Simulation summary

* trigonal HfAl$_4$C$_4$ in P-3m1, #164, temperature: 300, bands: hse06, doping: 20: Boltzmann transport at a constant relaxation time (r2SCAN's bands fitted to HSE06's, with spin-orbit coupling) Seebeck coefficient with 10²⁰ electrons per cm³ at 300 K from the bands alone -150 μV/K, conductivity mass with 10²⁰ electrons per cm³ at 300 K 0.38 mₑ, complexity factor with 10²⁰ electrons per cm³ at 300 K 6.4, peak power factor with electrons at 300 K for 10 fs 17.4 μW/(cm K²), peak power factor with electrons at 300 K for 10 fs along the best axis 26.1 μW/(cm K²), ratio of the best axis's peak power factor with electrons at 300 K to the worst axis's at that doping 43.3